DFT results

Compound; Space group; Method; Result
monoclinic CaCuSbTe3; P2_1/m; r²SCAN+rVV10; "mean Bader effective charge QB of Ca 1.46 e; mean Bader effective charge QB of Cu 0.11 e; mean Bader effective charge QB of Sb 0.73 e; mean Bader effective charge QB of Te -0.77 e"
In2SnSe4; C2/m; r²SCAN+rVV10; "In 5s contribution to N(EF) in states per eV per In atom 0.034; In 5p contribution to N(EF) in states per eV per In atom 0.003; Sn 5s contribution to N(EF) in states per eV per Sn atom 0.020; Sn 5p contribution to N(EF) in states per eV per Sn atom 0.043; Se 4p contribution to N(EF) in states per eV per Se atom 0.028"